Computed values

- α-cristobalite SiO2(101) with 4.9 × 10¹⁴ NH2 cm⁻², etch step (*O)SiF3 + H2O(g) → *OH + SiF3(OH)(g) (H2O breaking the last Si-O back bond; once the site has reacted with 2 HF), 1.63 nm² cell: r2SCAN+rVV10 (remark: the surface is metastable, as it has a lower form) highest occupied level of the slab (before the step, relative to vacuum) -6.18 eV, lowest unoccupied level of the slab (before the step, relative to vacuum) -0.70 eV, change in the cell's outward dipole (at the transition state, from the surface before the step) -0.22 e Å